Computed values

Task: estimate the LDA result for zinc blende AlN co-doped with 25% Mg and 25% Hf on the cation sites (stress-free, one quasi-random Al24Mg12Hf12N48 cell) (remark: not checked against measurements).
Answer: energy referenced to the wurtzite polymorph 168.6 meV per formula unit

Q: What does optB88-vdW//rev-vdW-DF2 give for MoCl4/Si-terminated Mo3Si(110) with an H precoverage of 14.8 nm⁻² (1.35 nm² cell) (remark: the same calculation in rev-vdW-DF2 missed its lab check on clean surfaces; an adsorbed state may be short-lived)?
A: The energy of adsorption (negative = exothermic) is -2.94 eV.

Task: estimate the RPBE on r2SCAN+rVV10 geometries result for a shorted FeCAP made of (001)-oriented Pca21 Hf0.5Zr0.5O2 and W(110) electrodes (8 cation planes thick, ordered alloy, bcc W strained to fit the film, abrupt single-domain model, polarization counted from cubic fluorite, with 1 O added for each outermost cation at its top interface, at the bottom electrode) (remark: the same calculation in r2SCAN+rVV10 missed its lab check; includes any change in the interface's bonding).
Answer: electron barrier change ΔΦn upon polarization switching (away from the electrode minus toward it) -0.53 eV

Q: What does GGA-PBEsol give for a single Cu adatom on the Al_0.75Ru_0.25 top layer of Al(111) (remark: not checked against measurements; the adatom is only metastable, as it can enter the surface; a lower site may have been missed; the adatom is metastable, as it's lower once it enters or rearranges the surface; the adatom is partly embedded, or the surface buckles under it; the added element's arrangement is assumed)?
A: The Ea for exchange with a surface atom is 0.089 eV.

Task: estimate the HSE result for Sb on Si's site next to Te on Si's site in diamond cubic Si (space group Fd-3m) (in its lowest form at each charge).
Answer: hydrostatic strain-induced shift in formation energy for charge state q = +1 at ΔV/V = -1.5%, with EF at the valence band maximum 218 meV, hydrostatic strain-induced shift in formation energy for charge state q = +1 at ΔV/V = +1.5%, with EF at the valence band maximum -214 meV, strain-induced change in formation energy of the defect in charge state +1 with the Fermi level at the valence band maximum, most favourable orientation, (001) biaxial strain of -2% 436 meV, strain-induced change in formation energy of the defect in charge state +1 with the Fermi level at the valence band maximum, most favourable orientation, (001) biaxial strain of +2% -213 meV, change in defect formation energy at -1% strain under uniaxial stress along [110] for charge state +1, most favorable orientation, Fermi level at the VBM 134 meV and change in defect formation energy at +1% strain under uniaxial stress along [110] for charge state +1, most favorable orientation, Fermi level at the VBM -71 meV

Q: What does optB86b-vdW on r2SCAN geometries give for a Li_Ti center in titanium diboride (space group P6/mmm, no. 191) (remark: not checked against measurements; may not be converged with the cell's size)?
A: The Li impurity formation energy, referenced to bulk Li and bulk Ti is 3.13 eV.

Q: What does r2SCAN+rVV10 give for Hf(NEtMe)4 adsorbed on bare rutile SnO2(110) (coverage 0.58 per nm², intact) (remark: not checked against measurements; partly dissociated, with a bond stretched by over 18%; depends on the slab's thickness; at best metastable, as a reacted form is lower in r2SCAN+rVV10)?
A: The adsorption energy, defined as E(adsorbate/surface) − E(surface) − E(free adsorbate) is -4.03 eV.

Q: What does r2SCAN+rVV10 give for tetragonal (P42/nmc) ZrO2 with Al on 6.25% of the cation sites and Cl on 3.12% of the anion sites (stress-free, one quasi-random Zr30Al2O62Cl2 cell)?
A: The average Bader charge per Al atom is 2.57 e, the average Bader charge per Zr atom is 2.69 e, the average Bader charge per O atom is -1.36 e and the average Bader charge per Cl atom is -0.76 e.

Task: estimate the TASK result for F at an O vacancy near the interface of SiO2 with Si-strained Si0.5Ge0.5(001) (0.3 Å into the Si0.5Ge0.5 from interface 1) (remark: one site in one model; shallow levels aren't counted).
Answer: energetically favoured charge state with EF at the top of the Si0.5Ge0.5 valence band 1 e and stable charge state at the CBM of Si0.5Ge0.5 -1 e

Task: estimate the PBEsol ΔSCF on r2SCAN+rVV10 geometries result for an O atom (in CH4AlO; bonded to H and Al, and to La of the surface; accepting 2 H bonds from O) of the adsorbed product of the step O-AlMe2* + H2O → O-AlMe(OH)* + CH4 (earlier: AlMe3 monomer binds at O-H and loses Me as CH4) on La2O3(0001) (hexagonal, hydroxylated, 10.0 OH/nm²) (coverage 0.83 per nm²) (remark: its lab check passed, but had no case like this; one of several forms of this termination; the surface is metastable, as it has a lower form; the substrate's O line converged slowly; the product may have lower forms; a little less sure, as it converged slowly).
Answer: O 1s BE shift from the substrate signal 3.57 eV

Q: What does r²SCAN give for GaN in the flat-layer P6_3/mmc-type hexagonal structure (planarity imposed), with Zn on 16.7% and Hf on 16.7% of cation sites (clamped to the wurtzite phase's (0001) plane at 0% biaxial strain, one quasi-random Ga32Zn8Hf8N48 cell) (remark: not checked against measurements)?
A: The a is 3.266 angstrom and the unit-cell parameter c is 5.043 angstrom.

Q: What does r²SCAN give for the Sn_Hf–N_O complex in monoclinic hafnia (in its lowest form at each charge) (remark: its two charges lie on unlike sites or axes; not checked against measurements)?
A: The trap level Et − Ev (+2/+1) is 0.95 eV, the pressure coefficient of the (+2/+1) charge transition level with respect to the valence band edge is 2 meV/GPa and the shift per unit pressure of the (+2/+1) trap depth measured from the conduction band edge, EC − ET is 3 meV/GPa.

Task: estimate the HSE06-D3(BJ)//r2SCAN+rVV10 result for the reaction N-GaMe2* + NH3 + NH3 → N-GaMe(NH2)* + CH4 + NH3 (co-reactant's ligand exchange; following N-H* + GaMe3 → N-GaMe2* + CH4; the grafted Ga is bonded to one N and one NH2 of the surface) on GaN(10-10), with one NH2 on each top Ga and one H on each top N (0.99 nm² cell) (remark: r2SCAN+rVV10 missed its lab check on barriers; a higher saddle may lie on the way; a lower path may exist).
Answer: activation energy from the adsorbed state 2.52 eV, TS energy relative to isolated reactants 1.57 eV and Ea,rev (from adsorbed products) 2.29 eV

Task: estimate the r2SCAN on HSE06 geometries result for Ge on Y's site next to Hf on Y's site in cubic Y2O3 (space group Ia-3) (charge -1, spin 1/2, on the Y site with 6 O at a mean 2.28 Å and the Y site with 6 O at a mean 2.28 Å, about C1 symmetry, nucleus: O with 3 Y at 2.14 to 2.21 Å, 3.39 Å from the atom with the most spin).
Answer: atomic spin population (Voronoi partitioning) 0.027 electrons

Q: What does HSE give for a regular arsenic-arsenic bond near the interface of Al2O3 with the arsenic-terminated (001) face of GaAs (1.5 Å into the GaAs from interface 2, the lower As-terminated (001) face of GaAs against Al2O3, total charge +1, reaction: among the atoms of As-H-As, a step that breaks As-H, As-As and O-Al and forms As-As, As-Al and O-H) (remark: one path at one site in one model; a more direct path may be much lower; an end point may not be fully relaxed; more than one step, with one saddle converged; the products have a lower arrangement; not checked against measurements)?
A: The activation energy for the reverse reaction, Ea,r is 0.53 eV.

Q: What does HSE give for an Er_Mg center in ordered Mg0.75Cd0.25Te (space group P-43m, no. 215) (an ordered alloy) (remark: the carriers may be the host's own; this method missed its lab check)?
A: The highest thermodynamically stable charge state is 1 e.

Task: estimate the r2SCAN+rVV10 result for an N atom (in C6H14N; bonded to 2 C, and to 2 Zn of the surface) of the adsorbed product of the step SiH3* → SiH2* + H* (earlier: SiH3(NiPr2) dissociates at its bond to NiPr2) on pristine (10-10)-oriented slab of wurtzite-phase ZnO (coverage 0.75 per nm²) (remark: the product may have lower forms).
Answer: smallest bond length d(N–C) 1.49 angstrom, N-C bond length (max) 1.50 angstrom, distance from N to the nearest surface Zn atom 2.04 angstrom, longest N–Zn bond length to the surface 2.11 angstrom and vertical offset Δz from the highest non-H atom of the pre-adsorption surface 1.7 angstrom

Task: estimate the CCSD(T)//ωB97X-D3(BJ) result for the gas-phase formation of HfH3Cl and SiH3Cl from HfH2Cl2 and SiH4 via ligand exchange (remark: not checked against measurements).
Answer: enthalpy change from reactants to products at 298 K 137.6 kJ/mol

Task: estimate the harmonic transition-state theory on optB88-vdW//rev-vdW-DF2 result for the surface reaction HCOOH_ads → COOH_ads + H_ads on Ru(0001) with 5.9 × 10¹⁴ cm⁻² of preadsorbed O (1.02 nm² cell) (remark: the same calculation in rev-vdW-DF2 missed its lab check on clean surfaces' barriers; the barrier may be too high, as the path starts above the reactants' lowest state; any barrier to entering the layer is left out).
Answer: log10 of the unblocked reaction probability per gas-surface encounter at 300 °C (no blocking by the layer) -3.2

Q: What does r²SCAN give for a P_i center in gallium phosphide (net spin 0 μB at charge +1 and 1 μB at charge 0, in a metastable form at charge +1)?
A: The generalised configuration coordinate offset ΔQ between the +1 and 0 charge states is 4.33 amu^½ Å and the largest atom displacement on changing charge state, +1/0 is 0.33 angstrom.

Task: estimate the HSE result for interstitial Ir in alpha-quartz SiO2 (space group P3221) (charge +2, spin 1/2, about C1 symmetry, nucleus: O with 2 Si at 1.62 to 1.64 Å, 2.78 Å from the atom with the most spin).
Answer: ¹⁷O HFC principal value Aii (lowest in magnitude) -8.36 MHz, intermediate-magnitude principal value of the ¹⁷O hyperfine tensor -8.42 MHz, oxygen-17 hyperfine interaction tensor eigenvalue farthest from zero -21.8 MHz and core contribution to the ¹⁷O Fermi contact term 3.26 MHz

Task: estimate the r2SCAN ΔSCF result for an N atom (bonded to 5 Ti at 1.95 to 2.42 Å; 2.9 Å from the defect's centre; 0.3 Å into the electrode from the electrode's outer plane) at O on N's site (0.3 Å into the electrode from the electrode's outer plane) in a stack of TiN(001)/m-HfO2(010)/TiN(001) (+7.5 O/nm²) (remark: atoms' shifts narrowly missed their lab check; one small model of the interface).
Answer: Fermi-level-referenced N 1s binding energy (calibrated with one measured line) 396.13 eV and N 1s XPS peak shift on the binding-energy scale, measured from the mean position inside the defect-free electrode -0.93 eV

Q: What does ωB97M-V//ωB97X-D3(BJ) give for the gas-phase reaction CoCl2 + CH3OH → Co(CH3O)Cl + HCl (remark: this method missed its lab check on transition metals' reaction enthalpies)?
A: The enthalpy change from reactants to products at 298 K is 60.5 kJ/mol, the ΔG_rxn (100 °C, 1 bar) is 55.6 kJ/mol, the ΔG_rxn (200 °C, 1 bar) is 54.4 kJ/mol, the ΔG_rxn (300 °C, 1 bar) is 53.2 kJ/mol and the ΔG_rxn (400 °C, 1 bar) is 52.0 kJ/mol.

Q: What does r2SCAN+rVV10 give for a Cr monomer at a close-packed step on Pt(100)?
A: The distance to the nearest Pt atom at the step's foot is 2.52 angstrom, the Bader charge at the foot of the step is 1.04 e and the unsigned Hirshfeld atomic spin moment at the foot of the step is 3.57 μ_B.